Crystal, Space group, Functional, Result
Rb2AgAsCl6, No. 225, "an optimally tuned hybrid (PBE-based, with a spin-orbit correction)", calculated Eg^dir − Eg (optimally tuned hybrid) 1.25 eV
cubic CdO2, Pa-3, "an optimally tuned hybrid (PBE-based, with a spin-orbit correction)", calculated Eg^dir − Eg (optimally tuned hybrid) 0.03 eV
rutile SnO2, -, "an optimally tuned hybrid (PBE-based, with a spin-orbit correction)", calculated Eg^dir − Eg (optimally tuned hybrid) 0.00 eV
AgSbS2, No. 227, "an optimally tuned hybrid (PBE-based, with a spin-orbit correction)", calculated Eg^dir − Eg (optimally tuned hybrid) 0.88 eV
KBaInAs2, Ima2, "an optimally tuned hybrid (PBE-based, with a spin-orbit correction)", calculated Eg^dir − Eg (optimally tuned hybrid) 0.00 eV
lithium gold sulfide (Li3AuS2), No. 72, "an optimally tuned hybrid (PBE-based, with a spin-orbit correction)", calculated Eg^dir − Eg (optimally tuned hybrid) 0.00 eV
HgSiSe3, C2221, "an optimally tuned hybrid (PBE-based, with a spin-orbit correction)", calculated Eg^dir − Eg (optimally tuned hybrid) 0.00 eV
CsKSnF4, Pnma, "an optimally tuned hybrid (PBE-based, with a spin-orbit correction)", calculated Eg^dir − Eg (optimally tuned hybrid) 0.00 eV
mercury gallium fluoride (HgGaF4), No. 2, "an optimally tuned hybrid (PBE-based, with a spin-orbit correction)", calculated Eg^dir − Eg (optimally tuned hybrid) 0.39 eV
Cs2AgBiCl6 double perovskite, -, "an optimally tuned hybrid (PBE-based, with a spin-orbit correction)", calculated Eg^dir − Eg (optimally tuned hybrid) 0.48 eV
Li2LaO2(OH), No. 11, "an optimally tuned hybrid (PBE-based, with a spin-orbit correction)", calculated Eg^dir − Eg (optimally tuned hybrid) 0.27 eV
defect chalcopyrite CdGa2Te4, -, "an optimally tuned hybrid (PBE-based, with a spin-orbit correction)", calculated Eg^dir − Eg (optimally tuned hybrid) 0.00 eV
Ta2Ni3S8, Pbam, "an optimally tuned hybrid (PBE-based, with a spin-orbit correction)", calculated Eg^dir − Eg (optimally tuned hybrid) 0.20 eV
Bi(HF2)3, Pm-3, "an optimally tuned hybrid (PBE-based, with a spin-orbit correction)", calculated Eg^dir − Eg (optimally tuned hybrid) 0.18 eV
GaSbO4, No. 65, "an optimally tuned hybrid (PBE-based, with a spin-orbit correction)", calculated Eg^dir − Eg (optimally tuned hybrid) 0.00 eV
lithium telluride (Li2Te), No. 216, "an optimally tuned hybrid (PBE-based, with a spin-orbit correction)", calculated Eg^dir − Eg (optimally tuned hybrid) 1.12 eV
ZnGa2GeN4, No. 111, "an optimally tuned hybrid (PBE-based, with a spin-orbit correction)", calculated Eg^dir − Eg (optimally tuned hybrid) 0.00 eV
elpasolite Cs2LiLaCl6, Fm-3m, "an optimally tuned hybrid (PBE-based, with a spin-orbit correction)", calculated Eg^dir − Eg (optimally tuned hybrid) 0.00 eV
sodium silver rhenium oxide (NaAgRe2O8), No. 82, "an optimally tuned hybrid (PBE-based, with a spin-orbit correction)", calculated Eg^dir − Eg (optimally tuned hybrid) 0.04 eV
Ac2O2Te, I4/mmm, "an optimally tuned hybrid (PBE-based, with a spin-orbit correction)", calculated Eg^dir − Eg (optimally tuned hybrid) 0.07 eV
lanthanum beryllium oxide (La2BeO4), No. 14, "an optimally tuned hybrid (PBE-based, with a spin-orbit correction)", calculated Eg^dir − Eg (optimally tuned hybrid) 0.01 eV
Na3ReO2N2, No. 42, "an optimally tuned hybrid (PBE-based, with a spin-orbit correction)", calculated Eg^dir − Eg (optimally tuned hybrid) 0.00 eV
LiBO2, I-42d, an optimally tuned hybrid (PBE-based), calculated Eg^dir − Eg (optimally tuned hybrid) 0.07 eV; tuned short-range exact-exchange mixing parameter 36.0 %; WF spread Ω for the orbital used to tune the hybrid 1.82 Å²
strontium lead oxide (SrPbO3), No. 161, "an optimally tuned hybrid (PBE-based, with a spin-orbit correction)", calculated Eg^dir − Eg (optimally tuned hybrid) 0.00 eV